DFT results

Task: estimate the SevenNet-0 (machine-learned potential) result for Mg2SiTe4 in #121 (remark: doubtful: it relaxed to a cell whose proportions differ from the given one's by over 8%).
Answer: shear modulus (Hill average) 10.67 GPa, Young's modulus (Hill average) 27.89 GPa, elastic constant C11 32.04 GPa, elastic constant C12 17.90 GPa, elastic constant C13 20.04 GPa and elastic constant C33 37.24 GPa

Task: estimate the PET-OMat-S (machine-learned potential) result for YPd2P2 in #123.
Answer: shear modulus (Hill average) 32.29 GPa, Young's modulus (Hill average) 88.88 GPa, elastic constant C11 174.7 GPa, elastic constant C12 70.94 GPa, elastic constant C13 98.45 GPa and elastic constant C33 206.1 GPa

Task: estimate the PET-OMAD-S (machine-learned potential) result for Li2Be2PBi in #99.
Answer: shear modulus (Hill average) 21.28 GPa, Young's modulus (Hill average) 55.72 GPa, elastic constant C11 104.1 GPa, elastic constant C12 30.41 GPa, elastic constant C13 24.44 GPa and elastic constant C33 76.84 GPa

Task: estimate the PET-MAD-S 1.6 (machine-learned potential) result for Sc2Au2ZnCu in #139.
Answer: shear modulus (Hill average) 39.64 GPa, Young's modulus (Hill average) 105.6 GPa, elastic constant C11 188.4 GPa, elastic constant C12 40.39 GPa, elastic constant C13 75.39 GPa and elastic constant C33 191.9 GPa

Task: estimate the PET-MAD-S 1.6 (machine-learned potential) result for CdHgZn6Se8 in #156.
Answer: shear modulus (Hill average) 23.94 GPa, Young's modulus (Hill average) 62.90 GPa, elastic constant C11 88.04 GPa, elastic constant C12 41.17 GPa, elastic constant C13 34.33 GPa and elastic constant C33 111.5 GPa

Task: estimate the PET-OMat-S (machine-learned potential) result for La2Ag3In in #8.
Answer: shear modulus (Hill average) 15.33 GPa, Young's modulus (Hill average) 41.90 GPa, Poisson's ratio (Hill average) 0.367, longitudinal speed of sound in a polycrystal 3.062 km/s, transverse speed of sound in a polycrystal 1.405 km/s and elastic Debye temperature 160.1 K

Task: estimate the MACE-MPA-0+D3(BJ) (machine-learned potential) result for CdZn3O4 in #166.
Answer: shear modulus (Hill average) 60.20 GPa, Young's modulus (Hill average) 161.8 GPa, elastic constant C11 251.0 GPa, elastic constant C12 134.8 GPa, elastic constant C13 127.2 GPa and elastic constant C33 278.6 GPa

Task: estimate the PET-MAD-S 1.6+D3(BJ) (machine-learned potential) result for RbAu3Te2 in #164.
Answer: shear modulus (Hill average) 6.26 GPa, Young's modulus (Hill average) 16.72 GPa, elastic constant C11 28.47 GPa, elastic constant C12 13.93 GPa, elastic constant C13 17.36 GPa and elastic constant C33 15.82 GPa